Simulation summary

PBEsol ΔSCF on r2SCAN+rVV10 geometries run on Si0.5Ge0.5(100)-(2×1), with one H on each dimer atom, Cl atom (bonded to Ta; Cl-Ta 2.26 Å) of intact adsorbed TaCl5, coverage 0.82 per nm² (remark: its lab check passed, but had no case like this; one random arrangement of the alloy) finished: binding energy Eb of the chlorine 2p3/2 level with respect to the vacuum level of the surface without adsorbates (calibrated to one measured line) = 204.32 eV